First-principles data

- monoclinic HfZrO4 (HZO) [Pc, No. 7], W-for-Hf substitution, ordered alloy phase: DFT-r2SCAN transition level above valence band (+2/+1) 2.46 eV, transition level above valence band (+1/0) 2.77 eV, transition level above valence band (0/-1) 4.02 eV
- rock-salt magnesium selenide [Fm-3m, No. 225], Li-for-Mg substitution: r2SCAN with HSE06 band edges (remark: further charges may be stable) transition level above valence band (0/-1) 0.29 eV, transition level below conduction band (0/-1) 2.37 eV
- α-quartz SiO2 [P3221], Ga on Si's site next to interstitial Na: DFT-r2SCAN (remark: the host may rearrange around Ga_Si–Na_i(-2); Ga_Si–Na_i(-2) may not be converged; some electrons of Ga_Si–Na_i(-2) may be the host's own) transition level above valence band (0/-2) 6.25 eV
- wurtzite aluminum nitride, complex formed by a Ca-for-Al substitution and a Ca-for-Al substitution: DFT-HSE06 transition level above valence band (-1/-2) 1.86 eV, transition level below conduction band (-1/-2) 3.74 eV